## nickel niobium oxide (Ni4Nb2O9) (space group Pbcn)
r²SCAN+U results
B/G: 2.35
longitudinal speed of sound: 6.92 km s⁻¹
transverse elastic wave velocity vt: 3.61 km s⁻¹
Debye sound velocity vD: 4.04 km s⁻¹
Debye temperature: 547 K
κL,min: 1.6 W/mK

## CaInBr3 (space group Cmcm)
r²SCAN+rVV10 results
B/G: 2.30
longitudinal speed of sound: 3.00 km s⁻¹
transverse elastic wave velocity vt: 1.57 km s⁻¹
Debye sound velocity vD: 1.76 km s⁻¹
Debye temperature: 166 K
κL,min: 0.34 W/mK

## CaSb2O4 (space group P42/mbc)
r2SCAN results
B/G: 2.74
longitudinal speed of sound: 3.68 km s⁻¹
transverse elastic wave velocity vt: 1.82 km s⁻¹
Debye sound velocity vD: 2.04 km s⁻¹
Debye temperature: 229 K
κL,min: 0.58 W/mK

## LaMg5Zn2 intermetallic (space group Immm)
r2SCAN results
remark: metallic, and in good metals electrons carry most of the heat
B/G: 1.80
longitudinal speed of sound: 4.81 km s⁻¹
transverse elastic wave velocity vt: 2.72 km s⁻¹
Debye sound velocity vD: 3.02 km s⁻¹
Debye temperature: 317 K
κL,min: 0.71 W/mK

## Zr4RhZn3 intermetallic (space group P4/mmm)
r2SCAN results
remark: metallic, and in good metals electrons carry most of the heat
B/G: 3.28
longitudinal speed of sound: 4.84 km s⁻¹
transverse elastic wave velocity vt: 2.26 km s⁻¹
Debye sound velocity vD: 2.54 km s⁻¹
Debye temperature: 288 K
κL,min: 0.75 W/mK

## SrPt2In2 intermetallic (space group C2/m)
r2SCAN results
remark: metallic, and in good metals electrons carry most of the heat
B/G: 2.87
longitudinal speed of sound: 3.33 km s⁻¹
transverse elastic wave velocity vt: 1.63 km s⁻¹
Debye sound velocity vD: 1.83 km s⁻¹
Debye temperature: 189 K
κL,min: 0.44 W/mK

## rubidium potassium iridium oxide (Rb2K2IrO4) (space group C2/m)
r2SCAN results
B/G: 1.73
longitudinal speed of sound: 3.38 km s⁻¹
transverse elastic wave velocity vt: 1.93 km s⁻¹
Debye sound velocity vD: 2.14 km s⁻¹
Debye temperature: 235 K
κL,min: 0.55 W/mK

## TiRh5Zn4 intermetallic (space group P4/mmm)
r2SCAN results
remark: metallic, and in good metals electrons carry most of the heat
B/G: 2.38
longitudinal speed of sound: 5.54 km s⁻¹
transverse elastic wave velocity vt: 2.88 km s⁻¹
Debye sound velocity vD: 3.22 km s⁻¹
Debye temperature: 402 K
κL,min: 1.1 W/mK

## RbNdP4O12 (space group C2/c)
r2SCAN results
B/G: 1.16
longitudinal speed of sound: 4.41 km s⁻¹
transverse elastic wave velocity vt: 2.79 km s⁻¹
Debye sound velocity vD: 3.07 km s⁻¹
Debye temperature: 379 K
κL,min: 0.96 W/mK

## Ta4Nb5W intermetallic (space group P4/mmm)
r2SCAN results
remark: metallic, and in good metals electrons carry most of the heat
B/G: 4.00
longitudinal speed of sound: 4.53 km s⁻¹
transverse elastic wave velocity vt: 1.96 km s⁻¹
Debye sound velocity vD: 2.22 km s⁻¹
Debye temperature: 253 K
κL,min: 0.69 W/mK

## VW4O12 (space group Fmmm)
r²SCAN+U results
remark: metallic, and in good metals electrons carry most of the heat
B/G: 1.43
longitudinal speed of sound: 6.48 km s⁻¹
transverse elastic wave velocity vt: 3.90 km s⁻¹
Debye sound velocity vD: 4.31 km s⁻¹
Debye temperature: 557 K
κL,min: 1.5 W/mK

## Sr3AuAl3Ge2 (space group P-62m)
r2SCAN results
remark: metallic, and in good metals electrons carry most of the heat
B/G: 1.46
longitudinal speed of sound: 4.49 km s⁻¹
transverse elastic wave velocity vt: 2.69 km s⁻¹
Debye sound velocity vD: 2.97 km s⁻¹
Debye temperature: 310 K
κL,min: 0.67 W/mK

## CaIrZnAl intermetallic (space group C2/m)
r2SCAN results
remark: metallic, and in good metals electrons carry most of the heat
B/G: 1.85
longitudinal speed of sound: 3.78 km s⁻¹
transverse elastic wave velocity vt: 2.12 km s⁻¹
Debye sound velocity vD: 2.36 km s⁻¹
Debye temperature: 260 K
κL,min: 0.61 W/mK

## Ti5InSb2 (space group I4/mcm)
r2SCAN results
remark: metallic, and in good metals electrons carry most of the heat
B/G: 1.85
longitudinal speed of sound: 5.59 km s⁻¹
transverse elastic wave velocity vt: 3.14 km s⁻¹
Debye sound velocity vD: 3.49 km s⁻¹
Debye temperature: 392 K
κL,min: 0.94 W/mK

## CoAsS (space group P213)
r2SCAN results
B/G: 1.18
longitudinal speed of sound: 6.87 km s⁻¹
transverse elastic wave velocity vt: 4.33 km s⁻¹
Debye sound velocity vD: 4.77 km s⁻¹
Debye temperature: 584 K
κL,min: 1.5 W/mK

## MnPt3Cu intermetallic (space group Cmcm)
r2SCAN results
remark: metallic, and in good metals electrons carry most of the heat
B/G: 2.61
longitudinal speed of sound: 4.38 km s⁻¹
transverse elastic wave velocity vt: 2.21 km s⁻¹
Debye sound velocity vD: 2.47 km s⁻¹
Debye temperature: 304 K
κL,min: 0.83 W/mK

## Ca4O3F2 (space group C2/m)
r2SCAN results
B/G: 1.88
longitudinal speed of sound: 6.96 km s⁻¹
transverse elastic wave velocity vt: 3.88 km s⁻¹
Debye sound velocity vD: 4.32 km s⁻¹
Debye temperature: 519 K
κL,min: 1.3 W/mK

## CaMnP2O7 (space group P-1)
r²SCAN+U results
B/G: 1.77
longitudinal speed of sound: 5.99 km s⁻¹
transverse elastic wave velocity vt: 3.40 km s⁻¹
Debye sound velocity vD: 3.78 km s⁻¹
Debye temperature: 494 K
κL,min: 1.4 W/mK

## Ba2AuGa7 intermetallic (space group P-4m2)
r2SCAN results
remark: metallic, and in good metals electrons carry most of the heat
B/G: 2.09
longitudinal speed of sound: 3.60 km s⁻¹
transverse elastic wave velocity vt: 1.95 km s⁻¹
Debye sound velocity vD: 2.17 km s⁻¹
Debye temperature: 229 K
κL,min: 0.52 W/mK

## yttrium magnesium sulfide (Y2MgS4) (space group Cmc21)
r2SCAN results
B/G: 2.00
longitudinal speed of sound: 5.89 km s⁻¹
transverse elastic wave velocity vt: 3.23 km s⁻¹
Debye sound velocity vD: 3.60 km s⁻¹
Debye temperature: 384 K
κL,min: 0.88 W/mK

## La3MgIn12 intermetallic (space group P4/mmm)
r2SCAN results
remark: metallic, and in good metals electrons carry most of the heat
B/G: 1.99
longitudinal speed of sound: 3.48 km s⁻¹
transverse elastic wave velocity vt: 1.91 km s⁻¹
Debye sound velocity vD: 2.13 km s⁻¹
Debye temperature: 213 K
κL,min: 0.46 W/mK

## Mg5Ag4Al (space group P4/mmm)
r2SCAN results
remark: metallic, and in good metals electrons carry most of the heat
B/G: 2.58
longitudinal speed of sound: 4.39 km s⁻¹
transverse elastic wave velocity vt: 2.22 km s⁻¹
Debye sound velocity vD: 2.49 km s⁻¹
Debye temperature: 282 K
κL,min: 0.71 W/mK

## Mn12O7F17 (space group P1)
r²SCAN+U results
B/G: 2.66
longitudinal speed of sound: 5.97 km s⁻¹
transverse elastic wave velocity vt: 2.99 km s⁻¹
Debye sound velocity vD: 3.36 km s⁻¹
Debye temperature: 441 K
κL,min: 1.3 W/mK

## TiCoNiAl intermetallic (space group F-43m)
r2SCAN results
remark: metallic, and in good metals electrons carry most of the heat
B/G: 1.59
longitudinal speed of sound: 7.12 km s⁻¹
transverse elastic wave velocity vt: 4.16 km s⁻¹
Debye sound velocity vD: 4.62 km s⁻¹
Debye temperature: 591 K
κL,min: 1.6 W/mK